Formula  Functional  Remark  log10(kf/s⁻¹) at 200 °C  log10(kf/s⁻¹) at 300 °C  log10(kf/s⁻¹) at 400 °C  log10 kb (s⁻¹ per site, unit coverages) at 300 °C
loss of one H atom from adsorbed CH3C(O)CCHC(CCH)CH(CH)CH2 to the Ru(10-15) surface, leaving CH3C(O)CCHC(CCH)CH(C)CH2* and H*  harmonic transition-state theory on r²SCAN+rVV10//rev-vdW-DF2  the same calculation in rev-vdW-DF2 missed its lab check on barriers  9.8  10.5  10.9  7.0